r2SCAN meta-GGA predicts that a-Co70B30 (remark: a learned potential made the glass) has a density of 8.08 g/cm³. r2SCAN+rVV10 predicts that melt-quenched amorphous 71SiO2-29B2O3 (mol%) (remark: a learned potential made the glass) has a harmonic heat capacity (500 K) of 1.06 J/(g K) and a harmonic heat capacity (600 K) of 1.14 J/(g K). r2SCAN+rVV10 gives melt-quenched amorphous Si0.76La0.24O0.481N0.933 (remark: a learned potential made the glass) a density of 3.995 g/cm³, a Young's modulus of 140.560 GPa, a mean coordination of the cations of 4.695, a mean bond length of 2.026 Å and a formation energy of -1.891 eV/atom. r2SCAN meta-GGA gives melt-quenched amorphous Al0.49B0.39Si0.12O0.863N0.465 (remark: a learned potential made the glass) a static dielectric constant of 7.682. r2SCAN+rVV10 gives melt-quenched amorphous As34Ge15Se51 (remark: a learned potential made the glass; this method failed its lab check; its conductivities tend to be low) a Allen-Feldman thermal conductivity at 300 K of 0.150 W/(m K) and a thermal diffusivity at 300 K of 0.111 mm²/s. r2SCAN+rVV10 gives melt-quenched amorphous B46C15N10H29 (2.484 g/cc) (remark: a learned potential made the glass; the glass is under strong stress; this method failed its lab check; its conductivities tend to be low) a Allen-Feldman thermal conductivity (600 K) of 2.23 W/(m K). r2SCAN+rVV10 predicts that melt-quenched amorphous Sb40Ge25Te35 (remark: a learned potential made the glass; its conductivities tend to be high) has a Cahill-Pohl minimum thermal conductivity at 300 K of 0.29 W/(m K), a Cahill-Pohl minimum thermal conductivity at high temperature of 0.29 W/(m K), a longitudinal speed of sound of 2.52 km/s and a transverse speed of sound of 1.40 km/s. HSE06 hybrid DFT predicts that hydrogen substituting for oxygen (H_O) in melt-quenched amorphous Sr20Ti20O60 (site average) (remark: this method missed its lab check; a learned potential made the glass; only 1 of 6 sites gave a value) has a vertical level above valence band (charge -1 to 0) of 3.17 eV and a vertical level below conduction band (charge -1 to 0) of 1.84 eV. r2SCAN+rVV10 predicts that melt-quenched amorphous 35.1Ta2O5-35.1GeO2-29.7TiO2 (mol%) (remark: a learned potential made the glass) has an electronic dielectric constant of 4.15 and a static dielectric constant of 17.1. r2SCAN+rVV10 predicts that melt-quenched amorphous 82.2TiO2-11.1Nb2O5-6.7SiO2 (mol%) (remark: a learned potential made the glass; this method failed its lab check; its conductivities tend to be low) has a Allen-Feldman thermal conductivity at 300 K of 1.08 W/(m K) and a thermal diffusivity at 300 K of 0.431 mm²/s. HSE06 hybrid DFT predicts that bismuth substituting for hafnium (Bi_Hf) in melt-quenched amorphous Hf16.67Si16.67O66.67 (site average) (remark: this method missed its lab check; a learned potential made the glass) has a vertical level above valence band (charge +1 to 0) of 4.12 eV, a vertical level below conduction band (charge +1 to 0) of 1.80 eV, a vertical level above valence band (charge 0 to -1) of 2.96 eV, a vertical level below conduction band (charge 0 to -1) of 3.00 eV, a vertical level above valence band (charge -1 to 0) of 0.13 eV and a vertical level below conduction band (charge -1 to 0) of 5.81 eV. r2SCAN with HSE06's shift predicts that amorphous Si82Y11P7 oxide (remark: a learned potential made the glass) has a theoretical Tauc gap of 6.836 eV and a refractive index at 633 nm of 1.514.